First-principles data

DFT-r2SCAN run on La2Ni4ZnP3 (P-4m2) finished: imaginary dielectric function ε2 (interband only) at 0.5 eV = 74, imaginary dielectric function ε2 (interband only) at 0.75 eV = 32, imaginary dielectric function ε2 (interband only) at 1 eV = 20, imaginary dielectric function ε2 (interband only) at 1.25 eV = 21, imaginary dielectric function ε2 (interband only) at 1.5 eV = 15, imaginary dielectric function ε2 (interband only) at 2 eV = 13
DFT-r2SCAN run on CrTa4S8 (P6_3/mmc, hexagonal) finished: ΔEf = -1.27 eV/atom
r²SCAN+rVV10 run on C8H12MnN2O4S (Pmc2_1, orthorhombic) finished: N 2p orbital occupancy per atom = 4.0, occupied N 2p band centre relative to the VBM = -6.14 eV, H 1s orbital occupancy per atom = 0.6, occupied H 1s band centre relative to the VBM = -6.52 eV, Mn 3d orbital occupancy per atom = 5.2, occupied Mn 3d band centre relative to the VBM = -1.76 eV
DFT-r2SCAN run on ordered Mg1.5Zn3.5Al (R-3m, rhombohedral) finished: compression modulus = 74 GPa
DFT-r2SCAN run on Rb6Ge2O7 (P2_1/c, monoclinic) finished: volume per atom = 20.4 Å³/atom
DFT-r2SCAN run on Ba5Ta4O15 (P-3m1) finished: band gap pressure coefficient = -9.2 meV/GPa, calculated dE_g/d ln V = 1.16 eV, calculated volume deformation potential of the minimum direct band gap = 1.34 eV, bulk modulus (K) = 126 GPa
DFT-HSE06 run on C2H3N3OS (P-1, triclinic) finished: calculated direct band gap = 4.45 eV, calculated band-gap energy (incl. SOC) = 4.45 eV
DFT-r2SCAN run on CaScPd2Ga2 (P-3m1, trigonal) finished: volume per atom = 19.5 Å³/atom
r²SCAN+rVV10 run on LaSbTe (Pnma, orthorhombic) finished: calculated spin-orbit-corrected direct band-gap energy = 0.63 eV
DFT-HSE06 run on dicesium chromium tetrachloride (Cmce, orthorhombic) finished: calculated band gap Eg = 3.14 eV
DFT-r2SCAN run on Ti3Nb2B6 (Cmmm) finished: ωp = 4.06 eV, rms band velocity at the Fermi level = 4.52 ×10⁵ m/s, ρλ = 14.7 ×10⁻¹⁶ Ω m², lowest free-carrier plasma energy = 2.94 eV, ωp,max = 5.51 eV, ρλ along the most favorable axis = 8.08 ×10⁻¹⁶ Ω m²
r²SCAN+rVV10 run on C12H16AgClN4O6 (P-42_1c, tetragonal) finished: ΔEf = -0.10 eV/atom
DFT-r2SCAN run on Sr2Pd2Ga3 (C2/m) finished: imaginary dielectric function ε2 (interband only) at 3 eV = 8.6, imaginary dielectric function ε2 (interband only) at 5 eV = 4.9
r²SCAN+rVV10 run on La3SbTe2 (Immm) finished: compression modulus = 59 GPa
DFT-r2SCAN run on Cr8Fe (I4/mmm, tetragonal) finished: Cr 3d orbital occupancy per atom = 5.0, normalized first moment of the occupied Cr 3d projected density of states about EF = -2.64 eV, Fe 3d orbital occupancy per atom = 6.7, normalized first moment of the occupied Fe 3d projected density of states about EF = -2.53 eV
DFT-r2SCAN run on Ba2CmReO6 (Fm-3m, cubic) finished: shortest Re–O bond length = 1.96 Å, closest curium–oxygen separation = 2.29 Å, shortest Ba–O bond length = 3.01 Å
DFT-r2SCAN run on ZrTaRu2 (P4/mmm) finished: magnetization M = 0.10 μB/atom
r²SCAN+SOC run on CsRhP2S7 (C2) finished: magnitude of the valence-band spin splitting = 84 meV, spin splitting ΔCB = 0.00 meV
r²SCAN+rVV10 run on CoTeS (P3m1, trigonal) finished: ρλ figure of merit along the worst transport axis = 32.2 ×10⁻¹⁶ Ω m²
r²SCAN+SOC run on Zn4(P2S6)3 (C2/m) finished: magnitude of the valence-band spin splitting = 0.00 meV, spin-splitting parameter α of the valence band = 0.00 eV Å, spin splitting ΔCB = 0.00 meV, linear spin-splitting coefficient of the conduction band = 0.00 eV Å
r²SCAN+rVV10 run on C6H6CeNO8S (P-1) finished: valence-band separation Ev1 − Ev2 within the VBM spin channel = 0.00 eV, separation of the valence-band edges of the two spin channels = 2.64 eV
r²SCAN+U run on CaMnAl4SiO3(PO4)3(OH)5 (C2/m) finished: magnetization M = 0.00 μB/atom
r²SCAN+U+rVV10 run on Cr(NH3)F3 (Aem2, orthorhombic) finished: main component Vzz of the EFG tensor at Cr = -5.96 ×10²¹ V/m², Cr-site field-gradient asymmetry parameter = 0.03, size of the Cr NMR quadrupolar coupling CQ = 21.6 MHz, highest nuclear quadrupole resonance frequency of chromium = 10.8 MHz, main component Vzz of the EFG tensor at N = -4.17 ×10²¹ V/m², N-site field-gradient asymmetry parameter = 0.01
r²SCAN+rVV10 run on NaCeIn4S8 (R3m, rhombohedral) finished: magnetization M = 0.00 μB/atom
r²SCAN+rVV10 run on CaB2Se6 (Cmce, orthorhombic) finished: me* = 1.20 mₑ
r²SCAN+rVV10 run on Ba4PdPt (C2/m, monoclinic) finished: modulus of elasticity in shear = 5.9 GPa, Young's modulus = 15.5 GPa, lateral contraction ratio ν = 0.32, crystallographic density Dx = 5.25 g/cm^3, bulk modulus (K) = 14.1 GPa, universal anisotropy index A^U = 4.1
DFT-r2SCAN run on LaMg4Ni2 (Cmmm, orthorhombic) finished: unscreened Drude ħω_p = 4.68 eV, minimum Drude plasma frequency over polarization directions = 4.27 eV, lowest plasmon energy = 11.61 eV, LSPR quality factor −ε′/ε″ (λ = 633 nm) = 0.64, solar absorptivity of the opaque material = 29 %, visible light transmission (VLT) through a 10 nm film = 24 %
DFT-r2SCAN run on MAX-phase Sc2GaC finished: Sc 3d orbital occupancy per atom = 1.7, Ga 4s orbital occupancy per atom = 1.4, normalized first moment of the occupied Ga 4s projected density of states about EF = -5.28 eV, Ga 4p orbital occupancy per atom = 2.3, normalized first moment of the occupied Ga 4p projected density of states about EF = -1.45 eV, C 2p orbital occupancy per atom = 3.5
r²SCAN+rVV10 run on Ni2AsTe2 (P63/mmc) finished: Ni 3d orbital occupancy per atom = 8.8, normalized first moment of the occupied Ni 3d projected density of states about EF = -2.47 eV, As 4s orbital occupancy per atom = 1.8, normalized first moment of the occupied As 4s projected density of states about EF = -11.62 eV, As 4p orbital occupancy per atom = 3.6, normalized first moment of the occupied As 4p projected density of states about EF = -4.38 eV
r²SCAN+rVV10 run on SnBiSb2 (P4/mmm, tetragonal) finished: volume per atom = 30.1 Å³/atom
DFT-r2SCAN run on SrCa2Ge4 (Immm, orthorhombic) finished: ωp = 3.63 eV, rms band velocity at the Fermi level = 5.90 ×10⁵ m/s, ρλ = 23.3 ×10⁻¹⁶ Ω m², lowest free-carrier plasma energy = 2.48 eV, ωp,max = 4.90 eV, ρλ along the most favorable axis = 13.9 ×10⁻¹⁶ Ω m²
DFT-r2SCAN run on SrVRh2 (P4/mmm, tetragonal) finished: μ0M = 0.12 T, spin polarization ratio at the Fermi level = -14 %